Computed values

gas-phase ion-pair formation e⁻ + ZrF4(NMe3) → ZrF3(NMe3)⁺ + F⁻ + e⁻ by r2SCAN-D4//ωB97X-D3(BJ) (remark: not checked against measurements) => thermochemical threshold E<sub>th</sub>(0 K) 8.96 eV
reaction (EtCp)* → cyclo[C(CHCH3)CHCHCHCH]* + H* on Al/Ir-terminated IrAl(110) by rev-vdW-DF2 (remark: this method missed its lab check) => transition-state energy relative to the adsorbed reactant 0.23 eV
cyclo[C(CH<sub>2</sub>CH<sub>3</sub>)CH<sub>2</sub>CH<sub>2</sub>CH<sub>2</sub>CH<sub>2</sub>]* -> cyclo[C(CH<sub>2</sub>CH<sub>3</sub>)CH<sub>2</sub>CH<sub>2</sub>CH<sub>2</sub>CH]* + H* on Al-terminated RuAl(100) by RPBE//rev-vdW-DF2 => transition-state energy relative to the adsorbed reactant 1.08 eV
the first intermediate in the aqueous cleavage of the Si-Si bond of Si(SiH3)(OH)F-SiH3 (a cluster model of silicon) by HF2⁻, 3 further explicit waters, etchant at 1 mol/L, associative path; at this point: adduct by B3LYP-D4/C-PCM => Si–Si distance to the leaving group 2.356 Å
Ru(0001), with a quarter layer of O in hcp hollows (2×2), surface Ru atom (bonded to 9 Ru, and to O and C of the adsorbate; 1.2 Å below the adsorbate-free surface's top heavy atom; one of 3 alike) beside intact adsorbed tricarbonyl(2,3-dimethylbutadiene)ruthenium, coverage 0.99 per nm² by r2SCAN on r2SCAN+rVV10 geometries (remark: at best metastable, as a reacted form is lower) => ground-state Bader charge of Ru 0.19 e, Bader charge on Ru in the core-hole state, including the charge of the hole -0.12 e
adsorbed H<sub>2</sub>S on bare Cu(111), coverage 1.14 × 10¹⁴ cm⁻², molecular state by RPBE => shortest bond from adsorbate S to surface Cu 2.57 Å
bond scission in a free GaF<sub>3</sub>(CO) molecule to form GaF<sub>3</sub> and CO by r2SCAN-D4//ωB97X-D3(BJ) (remark: not checked against measurements) => dissociation energy at 0 K 0.56 eV
cubic InP (No. 216), Cl<sub>i</sub> center, using elemental reference phases for the atomic chemical potentials by rev-vdW-DF2 with HSE06 band edges (remark: a lower state may be missing; not checked against measurements) => formation energy ΔE<sub>f</sub> with the Fermi level at the center of the bandgap 0.98 eV, energetically most favorable charge state, Fermi level halfway between VBM and CBM 1 e
antiparallel bilayer of WS2 on MoS2 midway between AbA BaB and AbA CbC stacking, letters run bottom to top, capital letters denote anions, lattice-matched by strain, E<sub>ext</sub> = D/ε_0 out of plane, positive upward, no ionic relaxation in the field by r2SCAN+rVV10 (remark: not checked against measurements) => energy relative to AbA BaB stacking at -2 V/nm 19.89 meV per unit cell, energy relative to AbA BaB stacking at -1 V/nm 19.91 meV per unit cell, energy relative to AbA BaB stacking at -0.4 V/nm 19.93 meV per unit cell, energy relative to AbA BaB stacking at 0 V/nm 19.93 meV per unit cell, energy relative to AbA BaB stacking at 0.4 V/nm 19.94 meV per unit cell, energy relative to AbA BaB stacking at 1 V/nm 19.95 meV per unit cell
SrZn<sub>2</sub>Ge<sub>2</sub> (No. 139), r2SCAN-relaxed structure by r2SCAN + SOC + Boltzmann transport with a constant relaxation time (remark: the same calculation in r2SCAN missed its lab check on Hall coefficients for a constant mean free path) => ordinary R<sub>H</sub> (B ∥ a, B → 0, 295 K) 8.86 ×10⁻¹⁰ m³/C, low-field ordinary Hall coeff. (295 K, B ∥ c, n-type negative) 2.01 ×10⁻¹⁰ m³/C, orientationally averaged weak-field ordinary Hall coefficient at 295 K 6.58 ×10⁻¹⁰ m³/C
second transition state in the aqueous cleavage of the Si-Si bond of SiH2-SiH2 in the ring SiH2(SiH2)5 (a cluster model of amorphous silicon) by OH⁻, 3 further explicit waters, etchant at 1 mol/L, associative path; at this point: Si-Si breaks by B3LYP-D4/C-PCM => Si–Si distance to the leaving group 2.497 Å, modulus of the imaginary frequency ω<sub>i</sub> 106 1/cm
gas-phase reaction Sc(OMe)3 + H2O → Sc(OH)(OMe)2 + MeOH by r2SCAN-D4//PBE0-D3(BJ) (remark: not checked against measurements; the saddle lies below the separated products; the reactants first form a complex; the barrier from the reactants' complex may be much higher) => ΔH^‡ at 298 K for one step, referenced to isolated reactants -75.8 kJ/mol